First-principles data

Calculations on Fe6Si (R-3m) with LDA (remark: doubtful: it includes the strain energy of another functional's geometry) yield an energy of formation of -0.2 eV per atom.